ZnInAlO4 [Cmcm] by r2SCAN => mean atoms-in-molecules (AIM) basin volume for Zn 10.5 Å³, mean atoms-in-molecules (AIM) basin volume for In 11.3 Å³, mean atoms-in-molecules (AIM) basin volume for Al 3.6 Å³, mean atoms-in-molecules (AIM) basin volume for O 13.8 Å³
As2 Cd3 O8 [P2₁/c] by r2SCAN => density of states effective mass for electrons 0.32 mₑ, effective density of states for electrons at T = 300 K 4.5e+18 cm⁻³, energy separation to the next conduction band 1.50 eV, hole effective mass mh* 4.4 mₑ, density-of-states mass md* for holes 5.9 mₑ, Nv at 300 K 3.6e+20 cm⁻³